Relaxed structures from a DFT study of interstitial O near the interface of amorphous HfO2 on amorphous InGa3Zn2O8

They can include metastable forms and reference structures, such as a clean host or a free molecule. Learned potentials proposed many of the starting structures, and made any amorphous part.

A periodic cell (Ga60Hf80In20O321Zn40, charge +2), relaxed in HSE06:
521
Lattice="11 11 0 -11 11 0 0 0 25.96" pbc="T T T"
O 6.211 8.438 0.002
Ga 0.934 4.934 0.09
O -2.821 12.52 0.067
Ga 0.843 15.865 0.192
O 0.646 1.344 0.371
O -5.106 8.738 0.427
O -6.558 11.064 0.445
O 0.687 12.366 0.413
Ga -9.286 9.345 0.605
Ga 1.749 9.359 0.589
O 4.45 5.754 0.707
O -0.671 5.948 0.698
O 4.288 10.968 0.683
O 4.513 16.748 0.717
O 0.15 8.386 0.767
O 3.345 8.435 0.886
O -7.673 8.456 0.853
Zn -6.175 12.933 0.941
O -0.72 16.857 0.925
O 0.313 19.185 0.946
Zn 4.779 12.869 1.045
In -1.221 2.446 1.148
In -1.202 13.481 1.15
O -2.941 9.831 1.282
O 7.722 9.965 1.258
O 1.741 5.585 1.635
Zn -3.519 11.732 1.704
Zn 7.328 11.841 1.691
O 1.824 16.554 1.654
O -3.842 16.862 1.681
Zn -3.737 7.867 1.782
Zn 7.028 7.961 1.756
Ga -6.271 9.696 1.838
O -3.807 5.825 1.857
In 9.755 9.761 1.884
In -1.023 9.759 2.029
O -9.943 10.396 1.984
O 1.132 10.418 2.008
Zn -5.383 15.669 2.049
Ga 4.497 9.768 2.114
Ga -9.566 12.286 2.121
O -7.836 13.04 2.108
Zn 5.724 15.524 2.139
Ga 0.259 6.834 2.185
Ga 1.423 12.32 2.182
O 3.171 13.029 2.223
O 6.232 13.58 2.174
O -4.942 13.749 2.198
Ga 0.518 17.8 2.288
O 0.598 2.977 2.403
O 0.602 14.062 2.41
O -2.073 18.747 2.376
In 3.32 6.801 2.451
O 9.36 11.841 2.47
O -1.569 11.854 2.503
Ga -2.132 16.668 2.55
In 3.488 17.757 2.496
O -2.145 3.668 2.608
O -1.799 7.641 2.585
O -2.092 14.774 2.557
Zn 2.625 3.854 2.664
Zn 2.616 14.852 2.72
Ga -2.195 5.519 2.822
O 5.153 8.056 2.83
O -5.011 11.004 2.809
O -5.788 7.997 2.893
O 1.536 7.904 3.026
O 5.776 11.032 2.985
O 1.773 18.894 3.098
O -7.468 10.206 3.232
O 4.155 4.988 3.352
O 4.225 15.885 3.377
O -0.403 5.646 3.463
O 3.373 10.121 3.538
Zn -3.548 13.996 3.524
O -0.409 16.83 3.55
Zn -6.861 12.039 3.581
Ga -9.24 9.707 3.679
Zn 4.052 11.989 3.746
Zn 7.547 13.751 3.703
Ga 1.538 9.672 3.796
Ga 0.207 3.994 3.91
Ga 0.148 15.105 3.909
O -0.891 20.646 4.019
O -0.695 9.682 4.122
O -9.766 11.703 4.083
O 1.187 11.773 4.126
O -2.833 17.034 4.325
Ga -4.223 10.626 4.42
O -2.725 6.005 4.549
Ga 6.728 10.635 4.484
In 10.104 11.743 4.506
In -2.047 18.961 4.535
O 1.924 4.211 4.571
In -1.949 7.977 4.649
In -0.905 11.845 4.569
O 1.885 15.274 4.572
Ga -5.556 7.854 4.715
Ga 5.355 7.861 4.695
O -3.902 8.856 4.668
O 7 8.859 4.699
O 3.375 6.934 4.859
O 8.006 11.968 4.932
O 3.427 17.848 4.895
O -2.96 11.903 4.971
O -0.721 2.899 5.051
O -0.75 13.991 5.056
O -4.384 14.554 5.111
O 6.576 14.554 5.12
Ga 3.451 5.08 5.154
O -7.257 12.917 5.201
Ga 3.455 16.019 5.188
O 3.682 12.962 5.299
O 1.663 20.294 5.513
O 1.604 9.289 5.625
Ga -3.815 16.191 5.576
Ga -3.836 5.152 5.676
O -5.135 6.421 5.744
O 5.816 6.403 5.688
O -5.157 11.193 5.9
O 5.86 11.232 5.988
In -9.053 12.3 5.987
In 1.909 12.277 6.068
Zn -5.939 13.901 6.144
Ga 2.745 18.987 6.13
Ga 2.74 8.017 6.187
Zn 5.06 13.877 6.214
O -6.447 8.674 6.316
O 4.546 8.673 6.359
O -0.184 0.314 6.546
O -1.279 18.906 6.461
O -1.249 7.91 6.563
O -0.174 11.365 6.623
Zn 0.025 20.323 6.593
Zn 0.021 9.357 6.746
Ga -3.609 12.047 6.744
Ga -0.556 3.363 6.819
O 4.049 4.512 6.821
Ga 7.452 12.093 6.774
Ga -0.55 14.424 6.825
O 4.075 15.509 6.861
Ga -6.28 10.368 7.07
Ga 4.732 10.364 7.121
O 1.071 2.639 7.311
O -0.484 5.112 7.311
O 1.075 13.705 7.327
O -3.078 16.199 7.286
O -0.469 16.174 7.285
O -3.093 5.176 7.378
Zn 5.654 7.219 7.401
Zn -5.367 7.252 7.43
O -7.981 11.017 7.358
O 3.026 11.004 7.412
O -1.915 2.293 7.582
O -4.693 13.291 7.557
O 6.325 13.302 7.598
O -1.896 13.362 7.603
Ga -1.874 17.61 7.621
Ga -1.886 6.586 7.67
O 2.027 7.395 7.743
O 2.027 18.431 7.715
O 8.302 10.734 7.771
O -2.702 10.77 7.793
O -3.616 7.649 8.235
O 7.387 7.641 8.22
Ga 9.922 11.587 8.192
Ga -1.123 11.693 8.222
Zn 0.906 5.863 8.303
Zn 0.919 16.891 8.293
O -5.228 10.398 8.558
O 5.772 10.386 8.617
O 0.391 20.812 8.639
In -3.308 3.57 8.722
O 0.424 9.788 8.7
In -3.323 14.594 8.672
Ga 4.207 4.659 8.763
Ga -3.564 9.417 8.848
Ga 7.441 9.403 8.849
Ga 4.21 15.655 8.797
O -6.463 6.646 8.9
O 4.535 6.636 8.879
Ga -8.813 10.344 8.867
Ga 2.204 10.333 8.929
Zn 1.775 2.648 9.028
Zn 1.768 13.653 9.045
O -0.807 6.868 9.247
Zn -5.535 12.522 9.177
Zn 5.464 12.516 9.198
O -7.229 13.871 9.155
O 3.767 13.864 9.176
O -0.805 17.892 9.222
Ga 2.845 18.389 9.449
Ga 2.842 7.37 9.472
O -7.551 9.179 9.54
O 2.36 5.452 9.621
O 3.455 9.157 9.592
O -4.989 15.624 9.562
O 6.003 15.615 9.611
O 2.364 16.461 9.609
Ga -0.285 8.677 10.027
O -9.044 11.767 9.964
O 1.943 11.776 9.992
O 9.899 11.975 10.02
Ga -0.277 19.685 9.993
O -2.062 9.313 10.121
O 8.947 9.31 10.117
O -1.11 11.994 10.056
O 7.168 13.034 10.118
O -3.833 13.054 10.098
In -4.681 6.635 10.189
In 6.317 6.634 10.177
O -2.132 15.153 10.45
O -2.14 4.144 10.482
O -4.59 8.849 10.474
O 6.427 8.822 10.481
O 1.328 7.823 10.625
O 1.34 18.838 10.601
Ga -1.461 5.857 10.712
Ga -6.166 9.876 10.659
Ga 4.866 9.872 10.673
Ga -1.448 16.862 10.686
O 1.111 3.136 10.762
O -6.174 11.691 10.771
O 4.822 11.691 10.79
O 1.111 14.147 10.776
Ga 8.321 11.927 11.018
Ga -2.704 11.95 11.034
Zn -10.521 11.443 11.118
Zn 0.47 11.432 11.148
O -2.869 6.858 11.18
In -7.686 12.984 11.205
In 3.313 12.988 11.216
O -2.864 17.847 11.168
Ga 1.834 4.785 11.416
Ga 1.837 15.8 11.407
Zn -3.754 14.491 11.555
Zn 7.224 14.466 11.572
O 3.526 3.997 11.716
O -0.042 5.305 11.72
Ga -3.062 8.822 11.668
Ga 7.956 8.797 11.669
O 3.523 15.009 11.72
O -0.024 16.331 11.703
O -5.924 6.662 11.861
O 5.071 6.662 11.851
O 0.064 9.593 11.878
O 0.09 20.601 11.855
In -0.721 14.15 12.043
In -0.732 3.151 12.052
O -3.281 10.692 12.235
O 7.718 10.676 12.21
O -6.541 9.341 12.357
O 4.525 9.361 12.386
Ga 4.727 5.047 12.517
Ga 1.117 8.033 12.504
O -2.649 13.115 12.524
O 8.358 13.098 12.512
Ga 4.722 16.053 12.535
Ga 1.131 19.041 12.489
O -0.026 1.286 12.803
O 2.098 6.314 12.829
O -0.02 12.295 12.83
O 2.11 17.327 12.836
O 2.806 11.943 12.93
O -8.189 11.958 12.934
O -4.75 15.148 12.978
O 6.238 15.137 12.993
Zn 5.699 8.042 13.163
Zn -5.335 8.059 13.157
O 1.262 3.708 13.335
O -3.436 8.254 13.35
O -0.422 7.382 13.418
O 7.599 8.242 13.36
O 1.27 14.718 13.355
O -0.403 18.406 13.412
Zn -0.626 10.434 13.491
Zn 10.383 10.423 13.46
Zn -7.561 10.222 13.611
Zn 3.45 10.22 13.609
O -1.292 15.208 13.825
O -1.297 4.186 13.871
Hf 0.252 5.504 13.886
Hf 0.259 16.521 13.878
Hf 1.527 1.923 14.098
O 2.104 8.622 14.05
Hf -3.561 11.819 14.112
Hf 7.427 11.807 14.076
Hf 1.56 12.933 14.11
O 2.087 19.62 14.07
O 4.31 5.238 14.369
O 4.321 16.246 14.392
Zn -2.102 7.447 14.466
Zn -2.067 18.473 14.51
Hf 3.189 6.923 14.678
O 8.941 10.696 14.729
O 5.744 13.033 14.713
O -5.265 13.052 14.707
Hf 3.17 17.914 14.703
O -2.066 10.693 14.784
O -6.093 7.944 14.95
O 4.935 7.929 14.951
Hf -5.229 15.043 15.033
Hf 5.775 15.021 15.039
O 0.544 10.809 15.075
O -10.453 10.855 15.073
O -4.899 10.633 15.244
O 6.139 10.618 15.254
O 1.685 5.665 15.359
O -2.507 13.146 15.382
O 8.45 13.138 15.354
O 1.667 16.669 15.384
O -7.694 10.57 15.517
O 3.317 10.579 15.52
O -8.022 13.415 15.506
O 3.056 13.435 15.48
O -3.632 5.035 15.645
O -3.648 16.078 15.627
O -0.903 16.956 15.633
O 0.328 2.277 15.735
O -0.891 5.925 15.654
O 0.425 13.196 15.786
Hf -1.841 15.102 15.824
Hf -1.815 4.059 15.874
O -3.06 7.898 16.091
Hf -9.427 9.464 16.13
Hf 1.608 9.481 16.142
Hf 9.929 11.873 16.105
Hf -6.432 12.014 16.07
Hf 4.625 11.981 16.101
O -3.011 18.907 16.14
Hf -1.038 11.867 16.161
Hf -4.856 8.868 16.375
Hf 6.194 8.853 16.377
O 2.733 7.681 16.568
O 2.701 18.68 16.597
O 0.02 8.126 16.66
O -0.002 19.136 16.717
Hf 0.729 6.23 17.05
O -5.583 14.957 17.022
O -0.033 4.131 17.146
Hf 1.868 14.034 17.126
O 5.446 15.001 17.053
O -0.036 15.107 17.076
Hf 0.678 17.214 17.091
Hf 1.795 2.981 17.155
O -5.517 7.195 17.544
O 5.522 7.173 17.529
O -0.862 10.383 17.526
O 10.068 10.423 17.52
Hf -1.856 8.555 17.6
O -5.092 12.213 17.573
O 5.991 12.222 17.597
O -2.539 15.223 17.742
Hf -1.864 19.498 17.743
O -2.541 4.363 17.828
Hf -4.184 5.631 17.782
O -3.511 9.74 17.8
Hf -4.12 16.587 17.798
O -1.475 1.929 17.871
O -6.073 9.691 17.916
O 4.959 9.707 17.867
O 7.485 9.676 17.89
O -8.858 10.084 17.882
O 2.145 10.1 17.914
O -7.533 12.878 17.887
O 3.56 12.901 17.852
O 2.209 4.811 17.988
O -1.456 12.739 17.985
O 2.184 15.86 18.015
Hf 3.762 8.044 18.378
Hf -7.348 8.072 18.426
O 1.017 1.733 18.553
O -2.733 6.954 18.639
O 1.16 12.874 18.57
O -2.746 17.82 18.668
Hf -5.746 13.844 18.779
Hf 5.315 13.836 18.791
O -0.226 5.82 18.887
O 1.707 7.468 18.893
Hf -0.91 14.568 18.916
O -0.238 16.737 18.925
Hf -0.961 3.75 18.976
O 1.636 18.504 18.985
Hf -4.696 10.918 19.109
Hf 6.417 10.921 19.177
Hf 10.059 11.51 19.22
Hf -8.363 11.491 19.303
Hf 2.689 11.565 19.271
Hf -1.043 11.249 19.382
O -4.9 15.736 19.431
O 6.108 15.782 19.442
O -0.835 8.618 19.495
O -0.883 19.393 19.549
O 3.868 6.432 19.638
O 3.822 17.448 19.667
O -4.125 13.098 19.769
O 6.956 13.132 19.796
Hf 1.814 5.595 19.877
Hf 1.749 16.612 19.922
O -6.401 11.907 19.968
O 4.662 11.938 19.954
O -7.822 9.415 20.087
O 3.31 9.38 20.053
O -2.862 10.759 20.123
O 8.374 10.82 20.092
O -10.282 10.806 20.186
O 0.804 10.794 20.179
O 0.76 3.881 20.29
Hf -1.484 6.745 20.254
O 0.733 14.876 20.349
O -2.097 15.466 20.304
Hf 1.182 8.787 20.377
O -6.813 14.427 20.421
O 4.218 14.425 20.436
Hf -1.548 17.467 20.439
O -1.202 2.17 20.479
O -1.086 12.98 20.465
Hf 0.906 19.774 20.498
O -2.002 4.738 20.565
O -5.025 9.637 20.845
O 6.153 9.731 20.873
Hf 4.763 5.312 21.149
O -8.643 12.588 21.125
O 2.429 12.58 21.136
Hf 4.711 16.296 21.144
O 0.448 6.816 21.202
Hf -3.446 14.26 21.251
Hf 7.64 14.269 21.282
O 0.397 17.774 21.28
O -2.945 18.668 21.317
O -2.855 7.733 21.437
Hf 0.557 2.266 21.517
Hf 0.609 13.226 21.51
O 2.695 5.546 21.682
O 2.656 16.589 21.744
Hf 8.104 9.619 21.765
Hf -3.289 9.651 21.822
Hf -6.774 9.016 21.863
Hf 4.425 9.049 21.866
O -0.732 20.422 21.934
O -4.332 4.938 21.982
O -5.781 7.163 21.991
O 5.281 7.172 22.005
O -0.306 9.167 22.014
O -1.2 10.296 21.985
Hf -6.792 13.007 21.987
Hf 4.255 13.013 22.015
O -4.356 15.922 21.977
O 2.348 8.437 22.088
O 2.218 19.442 22.151
O -6.779 10.929 22.531
O 4.311 10.98 22.533
O -4.798 13.18 22.503
O 6.275 13.2 22.515
O -1.865 16.743 22.524
Hf -3.961 6.68 22.926
O -2.275 13.764 22.869
O -6.769 14.953 22.876
O 4.284 15.004 22.926
O -2.309 2.881 22.975
Hf 1.72 6.717 23.017
Hf -3.78 17.695 22.956
O 0.489 3.44 23.102
O 0.536 14.448 23.102
Hf 1.604 17.745 23.074
O 0.417 0.925 23.228
O 0.565 11.958 23.249
O 7.085 8.759 23.409
O 8.658 10.74 23.444
O -4.029 8.663 23.5
O -2.023 6.188 23.605
O -3.479 11.118 23.664
Hf -0.357 21.137 23.729
Hf 0.203 10.05 23.765
Hf -1.257 15.317 23.764
Hf -1.277 4.317 23.944
O -6.813 8.881 24.01
O 4.238 8.939 24.02
O -7.867 12.686 23.989
O 0.367 19.202 24.014
O 0.717 8.142 24.144
O 3.236 12.723 24.052
O 3.16 6.316 24.34
O 0.376 5.732 24.356
Hf -3.79 13.258 24.382
O 3.115 17.358 24.409
O 5.797 5.97 24.477
Hf -7.27 10.798 24.53
O -4.662 11.14 24.542
Hf 7.109 13.29 24.469
O 0.294 16.785 24.493
O -5.103 6.098 24.561
Hf 4.032 10.882 24.574
Hf 1.268 2.188 24.662
O 6.115 11.363 24.724
Hf 1.321 13.202 24.695
Hf 4.189 4.468 24.753
O -1.4 9.518 24.787
Hf 4.141 15.491 24.827
O -2.618 17.824 24.766
O -2.935 15.043 24.892
O -9.167 10.279 24.98
O 1.945 10.342 24.988
O -2.954 4.058 25.11
Hf 7.504 9.914 25.097
Hf -0.881 7.332 25.157
Hf -3.407 9.537 25.275
O -5.529 13.971 25.317
O 2.353 3.828 25.435
Hf 4.594 7.446 25.367
Hf -6.45 7.472 25.41
Hf -0.838 18.36 25.39
O -1.422 20.427 25.441
O -0.305 3.518 25.547
O 5.43 14.039 25.455
O -0.313 14.494 25.509
O 2.343 14.855 25.485
O -2.843 7.552 25.721
Zn -3.736 16.527 25.785
Zn -3.619 5.659 25.893
O 8.25 12.409 25.895
